| Crystal | Case | Method | Remark | Transition level above valence band of Ge (+1/0) [eV] | Transition level below conduction band of Ge (+1/0) [eV] | Transition level above valence band of amorphous GeO2 (+1/0) [eV] | Transition level below conduction band of amorphous GeO2 (+1/0) [eV] | Transition level above valence band of Ge (+1/-1) [eV] | Transition level below conduction band of Ge (+1/-1) [eV] |
|---|---|---|---|---|---|---|---|---|---|
| interstitial H near the interface of GeO2 on Ge(001) | 0.3 Å into the amorphous GeO2 from interface 2, bonded to 1 O at charge +1, bonded to 1 Ge at charge -1 | hybrid DFT (HSE06) | one site in one model; one charge is only metastable; its rebonding leaves an atom further out short of a bond; this method missed its lab check | 1.58 | -0.91 | 4.76 | 0.43 | 0.97 | -0.31 |